DFT results

| formula | space group | case | functional | remark | ¹⁷O isotropic hyperfine coupling constant [MHz] | uniaxial hyperfine constant b of the oxygen-17 nucleus (A∥ = a + 2b) [MHz] | nuclear quadrupole coupling constant of ¹⁷O [MHz] | η_EFG | Voronoi spin population of the atom [electrons] | s contribution to the site's PAW-sphere spin magnetisation [electrons] |
|---|---|---|---|---|---|---|---|---|---|---|
| quartz (SiO2) | #154 | C substitutional on O adjacent to a Mg substitutional on Si, charge 0, spin 1, about C1 symmetry, nucleus: O with 2 Si at 1.62 Å, 2.97 Å from the atom with the most spin | hybrid DFT (HSE06) | the ground state is unsure | -8.38 | -1.01 | -5.98 | 0.12 | 0.015 | 0.002 |